| Crystal | Space group | System | Theory | Remark | Result |
|---|---|---|---|---|---|
| nitrogen vacancy near the interface of (0001)-oriented GaN with Al2O3 | - | 1.5 Å deep in GaN from interface 1, the Ga-polar (0001) face of GaN in contact with Al2O3, 4-fold Ga coordinated | TASK | one site in one model; not converged with the cell's size; the same calculation in HSE06 missed its lab check | effective correlation energy U (charge -1) 1.51 eV; effective correlation energy U (charge -2) -0.01 eV |
| gaseous BaF | - | name: barium monofluoride | ωB97M-V//ωB97X-D3(BJ) | - | change in the cation's energy on relaxing from the neutral's geometry -0.04 eV; change in the anion's energy on relaxing from the neutral's geometry -0.02 eV |
| 4H-SiC | P63mc | vacancy of C next to interstitial H, in its lowest form at each charge | DFT-HSE06 | not checked against measurements | transition level above the valence band top at a hydrostatic volume change of -1.5% (+3/+1) 0.800 eV; transition level above the valence band top at a hydrostatic volume change of +1.5% (+3/+1) 0.848 eV; transition level above the valence band top at -1% strain under uniaxial stress along [100] in the most favourable orientation (+3/+1) 0.696 eV; transition level above the valence band top at +1% strain under uniaxial stress along [100] in the most favourable orientation (+3/+1) 0.793 eV |
| the gas-phase reaction SiH2Br2 → SiH2Br + Br | - | - | PBE0-D3(BJ) | - | bond dissociation enthalpy at 298 K 375.6 kJ/mol; reaction entropy at 298 K and 1 bar 139 J/(mol K) |